Computed values

Q: What does hybrid DFT (HSE06) give for the orthorhombic ZrPbO3 (001) surface (top layer Pb2O2, then 2 O, from the bulk band edges)?
A: The EA is 1.31 eV.

Task: estimate the r²SCAN with HSE06 band edges result for the vanadium self-interstitial in LaV2O9I (space group Pbcm) (atomic chemical potentials pinned by the products of host decomposition) (remark: further charges may be stable).
Answer: defect formation energy at mid-gap 5.03 eV

Q: What does DFT (r2SCAN) give for the Heusler GaHfNi2 (111) surface (top layer half a plane of Ga, then Ni)?
A: The change in distance of the outermost Ga atoms from the slab midplane on relaxation is -0.22 angstrom.

Task: estimate the r²SCAN+rVV10 result for Mg3Ga2Cl8 (space group C2/m).
Answer: calculated E_g (1L) 4.92 eV and calculated lowest single-layer direct bandgap 5.03 eV

Task: estimate the r²SCAN with HSE06 band edges result for a substitutional vanadium impurity at the Ga site in Ga5Bi3O12 (space group Ia-3d) (on the 24d position, fractional coordinates 0.38, 0, 0.25) (remark: further charges may be stable).
Answer: (2+/+) defect level above the top of the valence band 2.40 eV, (2+/+) defect level below the bottom of the conduction band 2.00 eV, (+/0) defect level above the top of the valence band 2.74 eV and donor ionization energy (+/0) 1.67 eV

Task: estimate the DFT (r2SCAN) result for the dittmarite-type KMgPO4·H2O (110) surface (top layer H, then O and O).
Answer: calculated band gap at the surface 4.99 eV

Q: What does r²SCAN with HSE06 band edges give for interstitial Mg in CsMgH3 (space group R-3m) (remark: further charges may be stable)?
A: The number of singly occupied orbitals in the +2 charge state is 0.00, the number of singly occupied orbitals in the +1 charge state is 1 and the number of singly occupied orbitals in the 0 charge state is 0.00.

Task: estimate the hybrid DFT (HSE06) result for the FeNa2KO3 (001) surface (space group Pnma) (top layer 2 Na, then O, from the bulk band edges).
Answer: ionization potential (IP) 2.57 eV

Task: estimate the r²SCAN+rVV10 with HSE06 band edges result for N on Te's site in Ba2OTe (space group P4/nmm).
Answer: (+/0) defect level above the top of the valence band 0.89 eV, donor ionization energy (+/0) 1.71 eV, acceptor ionization energy (0/-) 1.87 eV and (0/-) defect level below the bottom of the conduction band 0.74 eV

Task: estimate the DFT (r2SCAN) result for the Ir2Mn (100) surface (space group Cm) (top layer Mn, then Ir).
Answer: WF 4.39 eV

Task: estimate the r²SCAN+rVV10 result for a neutral Cu vacancy in BiCuCa (space group P6_3/mmc) (Cu-rich chemical potentials).
Answer: E_f (unrelaxed) -0.38 eV and change in net magnetic moment 0.0 μB

Task: estimate the r²SCAN with HSE06 band edges result for a substitutional N impurity at the Se site in PtGeSe (space group Pca2_1).
Answer: acceptor ionization energy (0/-) 0.42 eV and (0/-) defect level below the bottom of the conduction band 0.44 eV